Computed values

According to BEEF-vdW, tetragonal PdMn in P4/mmm, tetragonal (remark: not the ground state) has a density of electronic states g(E) within roughly 0.4 eV on either side of the Fermi level of 0.529 states/eV per atom, an electron spin polarization in an energy window around E$_{F}$ of -49.73 %, a maximum local spin moment of 3.905 μ_B, a magneto-crystalline anisotropy energy per atom (positive values indicate an easy axis) of 0.001 meV/atom, a K$_{u}$ of 0.006 MJ/m³ and a m$_{L}$ (most magnetic element) of 0.009 μ_B. In experiments on PdMn (CuAuI type, P4/mmm), the ordered moment is 4.4 μB (for Mn, 298 K, neutron diffraction).
According to rMS-RPBEl, rhombohedral V$_{3}$Ta$_{2}$Hf$_{2}$C$_{7}$ in R$\bar{3}$m, rhombohedral (remark: doubtful: it includes the strain energy of another functional's geometry) has a heat of formation of -0.6 eV per atom.
At the HSE06 hybrid DFT level, Be incorporated on the As sublattice ($\mathrm{Be_{As}}$) in trigonal Ge$_{2}$As$_{2}$Te$_{5}$ in P$\bar{3}$m1, trigonal (site fraction 1/8) (remark: doubtful: it includes the strain energy of another functional's geometry) shows a substitutional energy of -0.2 eV.
At the HSE06 hybrid DFT level, Zr incorporated on the Fe sublattice ($\mathrm{Zr_{Fe}}$) (4-fold site) in magnetite (Fe$_{3}$O$_{4}$) (site fraction 1/12) (remark: doubtful: it includes the strain energy of another functional's geometry) shows a substitutional energy of -4.8 eV.